Calculated properties

Q: What does PBEsol on HSE06 geometries give for a defect pair of the nitrogen self-interstitial and a substitutional yttrium impurity at the aluminum site in wurtzite AlN (charge +1, spin 1, about C1 symmetry, nucleus: N with 4 Al at 1.85 to 1.91 Å, 3.61 Å from the atom with the most spin)?
A: The ¹⁴N Fermi contact hyperfine constant is 3.02 MHz, the nitrogen-14 anisotropic hyperfine parameter (A∥ − a)/2 is 1.07 MHz, the e²Qq/h (¹⁴N) is -0.39 MHz and the N↑ − N↓ in the atom's Voronoi cell is 0.043 electrons.